Calculated properties

PBEsol run on lithium zinc titanium hydride (Li2ZnTiH8) (#2), under uniaxial strain of -1.5% in the [001] direction (remark: doubtful) finished: directionally averaged hole effective mass (harmonic mean) = 1.281 m_0
PBEsol run on HfSe3, sheet, on the lattice of HfTe3 finished: directionally averaged hole effective mass (harmonic mean) = 0.266 m_0
r2SCAN run on ZrSiC2 (#186) finished: directionally averaged hole effective mass (harmonic mean) = 0.292 m_0
PBEsol run on SnWO5 (Cm), +1.5% biaxial strain in the (001) plane (remark: doubtful) finished: directionally averaged hole effective mass (harmonic mean) = 5.880 m_0
PBEsol run on BaSrSnTiO6 (Pmmm), +1.5% uniaxial strain along [001] (remark: doubtful) finished: directionally averaged hole effective mass (harmonic mean) = 1.074 m_0
PBEsol run on barium strontium hafnium oxide (BaSrHf2O6) (#123), under uniaxial strain of +2% in the [110] direction finished: directionally averaged hole effective mass (harmonic mean) = 1.216 m_0, energy relative to the unstrained structure = 4.376 meV atom⁻¹, tension-positive uniaxial stress = 4.994 GPa
PBEsol+U run on Pb2ZrTiO6 (P4mm) finished: directionally averaged hole effective mass (harmonic mean) = 0.562 m_0
r2SCAN+rVV10 run on WMoS4 (R3m) finished: directionally averaged hole effective mass (harmonic mean) = 0.627 m_0
LDA run on lead zinc selenide (PbZnSe2) (#156) finished: directionally averaged hole effective mass (harmonic mean) = 0.428 m_0
LDA run on LaScO3 (lanthanum scandate) (#156) finished: directionally averaged hole effective mass (harmonic mean) = 2.018 m_0
r2SCAN run on NaInW2O8 (sodium indium tungstate) (#82) (remark: doubtful) finished: directionally averaged hole effective mass (harmonic mean) = 2.236 m_0
TPSS run on CdBr2 (cadmium(II) bromide), 2D sheet, with the lattice vectors of HgBr2 (remark: doubtful) finished: directionally averaged hole effective mass (harmonic mean) = 1.724 m_0